Compound; Space group; System; Method; Result
hcp iron; -; under +0.75% shear between [0001] and [1-100]; revTPSS; "electronic DOS in a window of about ±0.2 eV centered on the Fermi energy 1.192 states/eV per atom; mean Fermi speed 3.750 10⁵ m/s; strain-induced change in total energy 0.331 meV per atom; τ_shear 1.433 GPa"
rhombohedral C1 Ge8 Si1; R3m, rhombohedral; -; HISS; electronic DOS in a window of about ±0.2 eV centered on the Fermi energy 0.035 states/eV per atom
hexagonal beryllium; P6_3/mmc, hexagonal; under +1.8% shear between [0001] and [11-20]; revTPSS; "electronic DOS in a window of about ±0.2 eV centered on the Fermi energy 0.069 states/eV per atom; direction-averaged Drude plasma frequency 5.783 eV; mean ρ_0 × λ over crystal directions 18.85 10⁻¹⁶ Ω m²; strain-induced change in total energy 1.385 meV per atom; τ_shear 3.131 GPa"
cubic Al2 Co1 Fe1; Fm-3m, cubic; at 10 GPa; BEEF-vdW; "electronic DOS in a window of about ±0.2 eV centered on the Fermi energy 0.841 states/eV per atom; mean Fermi speed 3.110 10⁵ m/s"